Calculated properties

r2SCAN run on 2H-AlN, complex of yttrium incorporated on the aluminum sublattice and zirconium incorporated on the aluminum sublattice, charge +1, atom: N with 2 Al at 1.87 to 1.88 Å, 1 Zr at 2.03 Å and 1 Y at 2.19 Å, 2.0 Å from the defect finished: net Bader charge on N in the ground state = -2.06 e, defect-induced change in the Bader charge on nitrogen = 0.34 e